Simulation summary

[optB88-vdW] TaSi4C4Sn (P3m1) (remark: doubtful: it includes the strain energy of another functional's geometry): energy of formation = 0.19 eV per atom
[r2SCAN+rVV10] Al₃AsInP₃ (#156) (remark: doubtful: it includes the strain energy of another functional's geometry): energy of formation = -0.58 eV per atom
[HSE06] PdPtNi8 (P4/m) (remark: doubtful: it relaxed to a cell whose proportions differ from the given one's by over 8%): energy of formation = -0.19 eV per atom
[MACE-MPA-0 (machine-learned potential)] AuBa₂N (#166): energy of formation = -0.53 eV per atom
[MACE-MPA-0 (machine-learned potential)] Cu₃Mg₂W (#123): energy of formation = 0.12 eV per atom
[r²SCAN] Ga3AlP2As2 (R3m): energy of formation = -0.53 eV per atom
[PBEsol] Pb₅SSe₃Te (#160): energy of formation = -0.50 eV per atom
[MS1] Hf₂S₂Se₄Sn (#156) (remark: doubtful: it includes the strain energy of another functional's geometry): energy of formation = -1.06 eV per atom
[r²SCAN] GeSn₃V₄ (#215) (remark: not the ground state): energy of formation = 1.09 eV per atom
[HSE06] Cu₂IrZn (#139) (remark: doubtful: it includes the strain energy of another functional's geometry): energy of formation = 0.00 eV per atom
[RPA@r2SCAN] kesterite CdCu₂GeS₄: energy of formation = -0.59 eV per atom
[HSE06] Hf4CN (Cmmm) (remark: doubtful: it includes the strain energy of another functional's geometry): energy of formation = -1.00 eV per atom
[HSE06] Al₅N₄P (#119): energy of formation = -1.15 eV per atom
[SCAN+rVV10] BHf₂Ru₆ (#225): energy of formation = -0.45 eV per atom
[r²SCAN] HfNb3C2N2 (P3m1): energy of formation = -0.79 eV per atom
[r²SCAN] NiPdSe₆Tc (#149) (remark: doubtful: it includes the strain energy of another functional's geometry): energy of formation = -0.23 eV per atom
[RPA@r2SCAN] V5Fe (Cmmm): energy of formation = -0.11 eV per atom
[MACE-MPA-0 (machine-learned potential)] C₂Hf₃Sn₂Zr (#156): energy of formation = -0.83 eV per atom
[HSE06] CaF₁₀HgIn₂ (#2) (remark: doubtful: it includes the strain energy of another functional's geometry): energy of formation = -2.66 eV per atom
[r²SCAN] MoWO5 (I4mm): energy of formation = -1.96 eV per atom
[AM05] NiZnAl (Pmmm) (remark: doubtful: it includes the strain energy of another functional's geometry): energy of formation = -0.29 eV per atom
[optB86b-vdW] CGe₃ (#187) (remark: doubtful: it includes the strain energy of another functional's geometry): energy of formation = 0.57 eV per atom
[PBEsol+SOC] As₂SbSn (#8) (remark: doubtful: it includes the strain energy of another functional's geometry): energy of formation = -0.03 eV per atom
[r2SCAN+rVV10] Au2AlGaS4 (I-4): energy of formation = -0.62 eV per atom
[vdW-DF-cx] CuSn (#166): energy of formation = 0.10 eV per atom
[PBEsol] B₇NSb₆ (#119): energy of formation = 0.55 eV per atom
[r²SCAN] Ti3TaIr2 (Cmmm): energy of formation = -0.71 eV per atom
[N12] CGeSi₂ (#186): energy of formation = 0.37 eV per atom
[PBEsol] Ti2HfCN2 (I4/mmm): energy of formation = -1.58 eV per atom
[LDA] F₇Ga₂K (#65) (remark: doubtful: it includes the strain energy of another functional's geometry): energy of formation = -2.87 eV per atom
[AM05] Pb₃Sn₂Te₆Zn (#12) (remark: doubtful: it includes the strain energy of another functional's geometry): energy of formation = -0.28 eV per atom
[r²SCAN] Gd3RbNa2S6 (C2/m): energy of formation = -2.09 eV per atom